Within rev-vdW-DF2, an antiparallel bilayer in AbC CbA stacking made of MgBr2 lying on ZrSe2 (sites labeled bottom to top, uppercase for anions and lowercase for cations, strained to the same lattice parameter) (remark: not checked against measurements; sensitive to the choice of valence shells) is found to have a relative energy ΔE (reference: AbC AcB stacking) of 62.90 meV per unit cell and an interlayer spacing d (between the facing atomic planes) of 3.737 angstrom.